Calculated properties

chalcopyrite zinc tin phosphide(110) surface
functional: DFT (r2SCAN)
remark: on (110), nearest to P and Sn
r2SCAN E_act for surface dissociation of H₂ (gas-phase initial state): 0.502 eV
r2SCAN transition-state energy for H₂ dissociation: 0.50 eV